Calculated properties

According to DFT-r2SCAN, Mg3Co2F12 (P-42_1m) has a net spin moment of 0.00 μB/atom. At the DFT-r2SCAN level, HgW4S8 (Amm2) shows a cell volume per atom of 25.7 Å³/atom. At the DFT-HSE06 level, Pd3AlTaSe4 (P-43m) shows a calculated smallest direct gap of 0.80 eV and a calculated E_gap with SO coupling of 0.38 eV. At the r2SCAN+rVV10 level, Si2TeSe3 (P42nm) shows an Eb (hydrogenic donor) of 48.6 meV, a hydrogenic donor radius of 17.1 Å and an effective static dielectric constant seen by a point charge of 8.7. According to DFT-HSE06, Mg11Ga18S36 (P1) has a calculated smallest direct gap of 3.70 eV, a calculated E_gap with SO coupling of 3.67 eV, a density of 2.89 g cm⁻³ and a ΔE vs. competing phases of 41 meV per atom. At the DFT-r2SCAN level, V2SiO4 (Imma) shows a density of 4.61 g cm⁻³, a ΔE vs. competing phases of 15 meV per atom and a cohesive energy per atom of 6.21 eV atom⁻¹. According to r2SCANh, GdAg7NbV7O8F32 (P1) has a density of 4.74 g cm⁻³ and a ΔE vs. competing phases of 24 meV per atom. According to r2SCAN+rVV10, magnesium difluoride (Pnma) has a shear modulus μ of 33 GPa and an elastic modulus of 79 GPa. In experiments on MgF2 (rutile, P42/mnm), the shear modulus is 55.06 GPa (polycrystal, 298 K, ultrasonic pulse). In experiments on MgF2 (tetragonal, P42/mnm), the Young's modulus is 117 GPa (ceramic). According to DFT-r2SCAN, Li2HgSiC2 (I-42d) has a calculated energy gap of 1.43 eV. According to DFT-PBEsol, a (118) slab of Ac3Ni4Rh2B6C3 (I4/mmm) (no spin) has a surface energy of 1.56 J m⁻². At the RPBE level, the (110) surface of Ca2ZnN2 (I4/mmm) shows a ΔE_N (RPBE) of 1.57 eV. According to DFT-HSE06, Li2Mg3ZrO6 (Fddd) has a calculated energy gap of 6.39 eV. At the r2SCAN+U level, Mn2InSbO6 (P-1) shows a shear modulus μ of 50 GPa and an elastic modulus of 131 GPa. At the r2SCAN+rVV10 level, a (10-11) slab of Zr2Be17 (R-3m) shows a surface energy of 2.88 J m⁻². At the DFT-PBEsol level, Sr5PtBi3 (P6_3/mcm) (compare: mixture) shows a PBEsol equilibrium volume of 33.67 Å³/atom, an energy of formation ΔEf (GGA-PBEsol) of -0.878 eV atom⁻¹ and a PBEsol max. site moment of 0.00 μB. According to r2SCAN+U+rVV10, a (001) slab of copper(II) aluminate (I4_1/amd) (remark: may be polar) has a surface energy of 1.71 J m⁻². According to DFT-PBEsol, Y3PtC (Cmcm) has a density of 7.53 g cm⁻³, a ΔE vs. competing phases of 51 meV per atom and a DOS(EF) of 1.09 per eV per atom. At the DFT-r2SCAN level, Hf3Co2Si3 (Cmcm) shows a density of 10.20 g cm⁻³, a ΔE vs. competing phases of 11 meV per atom, a cohesive energy per atom of 6.13 eV atom⁻¹ and a DOS(EF) of 0.50 per eV per atom. At the DFT-HSE06 level, Na2Mo6Se3S3 (P-3) shows a calculated smallest direct gap of 0.40 eV. At the DFT-HSE06 level, Sr2MgH2S2 (I4/mmm) shows a cell volume per atom of 19.1 Å³/atom. At the DFT-r2SCAN level, Ni6InTe2 (I4mm) shows a compression modulus of 119 GPa. According to RPBE, a (001) slab of Ni6Cd3Sn2 (C2/m) (slab: large) (remark: relaxed again to a c axis 9% longer than its try's) has a ΔE_H (RPBE) of 0.62 eV. According to DFT-r2SCAN, Pb7Bi3Te8 (P-3m1) has a net spin moment of 0.00 μB/atom. At the r2SCANh level, Mg11BeSi12SbAs23 (P1) shows a calculated energy gap of 1.91 eV.